{"compound": "Li4PCl", "space_group": "R-3m, No. 166", "system": "+1% isotropic strain within the (0001) plane", "method": "LDA", "hole effective mass (harmonic mean over directions) [m_0]": 0.452, "E_strain [meV per atom]": 0.908, "mean in-plane stress (negative in compression) [GPa]": 0.833}
{"compound": "Hf3Co4Ni2Si6", "space_group": "Fmmm, No. 69", "method": "PET-OMat-S (machine-learned potential)", "remark": "without LO-TO splitting", "top zone-centre optical mode [1/cm]": 509}